First-principles data

ZrIr2Zn [Fm-3m, no. 225]
functional: r²SCAN-L
remark: doubtful: it includes the strain energy of another functional's geometry
formation energy per atom: -0.71 eV atom⁻¹

HfTiSi2O8 [Immm, no. 71]
functional: HSE06
formation energy per atom: -2.94 eV atom⁻¹

Sc12Ir2TeSe3 [P-6, no. 174]
functional: r2SCAN
formation energy per atom: -1.02 eV atom⁻¹

Ga7N4P3 [R3m, no. 160]
functional: r2SCAN
formation energy per atom: -0.33 eV atom⁻¹

YInSe3 [P3m1, no. 156], free-standing 2D crystal, 1 layer
functional: LDA
remark: doubtful: it includes the strain energy of another functional's geometry
formation energy per atom: -1.11 eV atom⁻¹

Au3InAl [P21/m, no. 11]
functional: PET-OMAD-S (machine-learned potential)
formation energy per atom: -0.25 eV atom⁻¹

PdAu2Al6 [Immm, no. 71]
functional: optB86b-vdW
remark: doubtful: it includes the strain energy of another functional's geometry
formation energy per atom: -0.50 eV atom⁻¹

V2Zn3HgGa2 [Fmmm]
functional: PET-OMat-S (machine-learned potential)
formation energy per atom: 0.00 eV atom⁻¹

Ba3Ta2O7 [I4/mmm, no. 139]
functional: r2SCAN
formation energy per atom: -3.09 eV atom⁻¹

FeMn4CoPt4 [Amm2, no. 38]
functional: r2SCAN
remark: doubtful
formation energy per atom: -0.28 eV atom⁻¹

Ta4AlGe [I422, no. 97]
functional: r2SCAN
formation energy per atom: -0.31 eV atom⁻¹

SrHN [I4mm, no. 107]
functional: optB88-vdW
formation energy per atom: -0.84 eV atom⁻¹

Mg2Cd2STe3 [Cm]
functional: r2SCAN
formation energy per atom: -0.89 eV atom⁻¹

Sc4AgZn2Al [R-3m]
functional: LDA
remark: doubtful: it includes the strain energy of another functional's geometry
formation energy per atom: -0.40 eV atom⁻¹

ScBi2InO6 [R3, no. 146]
functional: HSE06
formation energy per atom: -1.86 eV atom⁻¹

Cd4ZnTe5 [Cm]
functional: r2SCAN
formation energy per atom: -0.56 eV atom⁻¹

MoIr [Pmma, no. 51]
functional: MACE-MPA-0 (machine-learned potential)
formation energy per atom: -0.29 eV atom⁻¹

Y4Ga3Au [Cm, no. 8]
functional: r2SCAN
formation energy per atom: -0.79 eV atom⁻¹

SrAgVTe3 [P21/m]
functional: mBEEF
remark: doubtful: it includes the strain energy of another functional's geometry
formation energy per atom: -0.86 eV atom⁻¹

RbBeCl3 [Cmc21, no. 36]
functional: PET-OMAD-S (machine-learned potential)
formation energy per atom: -1.73 eV atom⁻¹

Sr4Pt2Cd6Al7Ga [I-42m, no. 121]
functional: PET-MAD-S 1.6 (machine-learned potential)
formation energy per atom: -0.39 eV atom⁻¹

In4GaBAs6 [Pm, no. 6]
functional: PBEsol
formation energy per atom: -0.04 eV atom⁻¹

SrAu2Ge2 [P4/nmm, no. 129]
functional: OFR2
remark: doubtful: it includes the strain energy of another functional's geometry
formation energy per atom: -0.51 eV atom⁻¹

Pb2Mg2As2O8ClF [C2]
functional: r2SCAN
formation energy per atom: -1.93 eV atom⁻¹

ordered In0.6Ga0.4Te [C2/m, no. 12]
functional: r²SCAN+SOC
remark: doubtful: it includes the strain energy of another functional's geometry
formation energy per atom: -0.31 eV atom⁻¹

TlCuSe [P4/nmm, no. 129], free-standing 2D crystal, 1 layer
functional: rev-vdW-DF2
formation energy per atom: -0.15 eV atom⁻¹

CsRbPdH4 [P-4n2, no. 118]
functional: WC
remark: doubtful: it includes the strain energy of another functional's geometry
formation energy per atom: -0.31 eV atom⁻¹

Ge2Sn3SiC6 [P1, no. 1]
functional: PBEsol
formation energy per atom: 0.72 eV atom⁻¹

Pd2Au4In5Sn3 [P1, no. 1]
functional: MS0
remark: doubtful: it includes the strain energy of another functional's geometry
formation energy per atom: -0.34 eV atom⁻¹

In3AlGa2P6 [Cm, no. 8]
functional: LDA
remark: doubtful: it includes the strain energy of another functional's geometry
formation energy per atom: -0.32 eV atom⁻¹

AgBrCl [Cm, no. 8], free-standing 2D crystal, 1 layer
functional: HSE06+D3(BJ)
remark: doubtful: it includes the strain energy of another functional's geometry
formation energy per atom: -0.23 eV atom⁻¹

In2Se [C2/m]
functional: SOGGA
remark: doubtful: it includes the strain energy of another functional's geometry
formation energy per atom: -0.25 eV atom⁻¹